Calculated properties

Q: What does HSE06 give for NbVW2O10 (C2) (remark: doubtful: it includes the strain energy of another functional's geometry)?
A: The ΔH_f is -2.28 eV per atom.

Task: estimate the SevenNet-0 (machine-learned potential) result for the (11-20) surface of RuCo2Ag (P3m1) (7.9 Å film).
Answer: γ_surf 1.76 J m-2

Task: estimate the HSE06 result for a (001)-oriented Ru₄Ni surface (Immm) (film thickness 6.5 Å).
Answer: workfunction 4.20 eV

Task: estimate the r²SCAN result for Ba₂Zn₃TlSn₄ (P4̄m2) (remark: doubtful).
Answer: density of states within about 0.4 eV of the Fermi energy 0.245 states/eV per atom